Q: What does r2SCAN give for ScAuCd in P4/mmm?
A: The mass density is 9.995 g/cc, the mean distance to the closest neighbouring atom is 2.948 Å, the lattice parameter a is 3.587 Å, the c lattice constant is 9.151 Å and the ⟨dNN⟩ (Cd site, 10-fold coordination) is 2.991 Å.

Q: What does r2SCAN give for Sr3SiS in Pm-3m?
A: The mass density is 3.090 g/cc, the mean distance to the closest neighbouring atom is 3.020 Å, the lattice parameter a is 5.578 Å and the ⟨dNN⟩ (Si site, 12-fold coordination) is 3.944 Å.

Q: What does r2SCAN give for Mg4PbP2Sb2 in P4/mmm?
A: The mass density is 4.194 g/cc, the mean distance to the closest neighbouring atom is 2.680 Å, the lattice parameter a is 4.543 Å, the c lattice constant is 11.70 Å and the mean radius of the first coordination shell around the antimony site is 3.027 Å.

Q: What does r2SCAN give for Y4BSeS2 in Imma (62% unlike-species pairs, Imma ordering)?
A: The mass density is 4.948 g/cc, the mean distance to the closest neighbouring atom is 2.753 Å, the lattice parameter a is 7.845 Å, the lattice parameter b is 11.10 Å and the c lattice constant is 7.855 Å.